Calculated properties

crystal  system  theory  remark  ΔBE(O 1s) relative to the O mean in the defect-free film [eV]
a-InGaZnO (In:Ga:Zn = 1:2:1)  O atom (neighbours Ga at 1.83 Å (which has 5 O), Ga at 1.89 Å (5 O), Zn at 1.98 Å (4 O); 2.36 Å from the defect) at an O vacancy with one H 2.3 Å away (charge -1; as H on metal; the missing O was bonded to 1 In, 2 Ga and 1 Zn; the metals nearest to the vacant site are Ga at 1.6 Å, In at 1.7 Å, Ga at 2.5 Å, Zn at 2.6 Å and In at 3.7 Å)  HSE06 ΔSCF on r2SCAN geometries  not checked against measurements; a learned potential made the glass; metals trap two of the electrons, and in HSE06 such forms are almost never as stable as charge +1; without the cell's charged background, about 0.2 eV higher per unit of positive charge  -0.44